First-principles data

formula; symmetry; system; method; highest long-lived on-site d-electron moment in the paramagnetic (PM) phase [μB]; maximum instantaneous local moment of a d shell [μB]
BaFeRhO6; P312, No. 149; under an applied pressure of 3 GPa; PBEsol+DMFT; 2.289; 2.732
MgV3O8; C2/m, No. 12; -; PBEsol+DMFT; 0.961; 1.536